Y4HfN5 in C2/m
functional: DFT (r2SCAN)
shear modulus of elasticity: 142 GPa
Young's modulus: 339 GPa

KNdTe2(0001) (R-3m) on top of GaAs(111)B (F-43m), fit 2
functional: r2SCAN+rVV10 with HSE06 band edges
remark: 4f levels left out
VBM of KNdTe2 relative to GaAs: -0.425 eV
CBM of KNdTe2 relative to GaAs: -0.142 eV

F-43m AlSb(110) on R-3m RbLaS2(10-14), fit 2
functional: r2SCAN+rVV10
work per unit area to separate the interface into two free surfaces: 0.505 J/m2
shortest nearest-neighbour distance across the interface: 2.34 angstrom
interface dipole (ID): 1.70 eV

InN(10-10) (P63mc) with a Mo3Si(111) (Pm-3n) overlayer
functional: r2SCAN+rVV10
remark: this method failed a lab check: work of separation
work per unit area to separate the interface into two free surfaces: 3.50 J/m2